DFT results

alpha-quartz silicon dioxide, F interstitial complexed with a P substitutional on Si (F_i–P_Si), charge +1, spin 1/2, about C1 symmetry, nucleus: F with 1 Si at 1.64 Å, part of the defect, 3.49 Å from the atom with the most spin; HSE06 (remark: HSE06, which gave the structure, may spread the hole too far; in a test radical the isotropic part was over 25% off the all-electron value); isotropic ¹⁹F hyperfine coupling a -3.02 MHz; axial ¹⁹F hyperfine coupling b (A∥ = a + 2b) 13.9 MHz
monoclinic hafnia, F interstitial complexed with a F substitutional on O (F_i–F_O), charge +1, spin 1/2, on the O site with 3 Hf at a mean 2.08 Å, about C1 symmetry, nucleus: F with 3 Hf at 2.15 to 2.43 Å and 1 F at 2.29 Å, part of the defect, 3.69 Å from the atom with the most spin; PBEsol on HSE06 geometries (remark: a lower, rearranged state exists; in a test radical the isotropic part was over 25% off the all-electron value); isotropic ¹⁹F hyperfine coupling a -1.43 MHz; axial ¹⁹F hyperfine coupling b (A∥ = a + 2b) 2.52 MHz
4H-SiC [P63mc], B on C's site next to F on C's site, 4H polytype, charge +1, spin 1/2, on the quasi-cubic site of C and the quasi-cubic site of C, about C1 symmetry, nucleus: F with 2 Si at 1.84 to 1.86 Å, part of the defect, 2.54 Å from the atom with the most spin; DD-PBE0 on HSE06 geometries (remark: this charge is never the stable one); isotropic ¹⁹F hyperfine coupling a 1507 MHz; axial ¹⁹F hyperfine coupling b (A∥ = a + 2b) 55.7 MHz; net spin on the atom (in its Voronoi cell) 0.113 electrons